With r2SCAN, we obtain for Si diffusion along the Σ7 (321)[-111] symmetric tilt grain boundary in bcc W (remark: this method missed its lab check) an energy of the substitutional Si above the most stable state of Si there of 0.00 eV, an energy of the pair of substitutional Si and a vacancy on W sites above the most stable state of Si there of 1.72 eV and an energy of the Si interstitial or interstitialcy above the most stable state of Si there of 0.39 eV.